Computed values

formula, functional, remark, result
Fm-3m Ir2P(111) on P63mc PbI2(0001) [4H polytype], r²SCAN+rVV10 with HSE06 band edges, this method failed a lab check: a barrier's change between two metals on one substrate, Schottky barrier height for holes 1.12 eV
Au2Bi/AlGaN2(000-1) metal-semiconductor junction, r²SCAN with HSE06 band edges, this method failed its lab check, Schottky barrier height for electrons 2.71 eV; Schottky barrier height for holes 1.47 eV
hexagonal TaSi2(10-10) deposited on cubic MgSe2(100), r²SCAN+rVV10, -, shortest interfacial contact distance 2.30 Å; dipole-induced potential shift at the interface -0.26 eV
orthorhombic AuSn4(001) deposited on TiO2(110) (P42/mnm), r²SCAN+rVV10, -, shortest interfacial contact distance 2.18 Å; dipole-induced potential shift at the interface -0.84 eV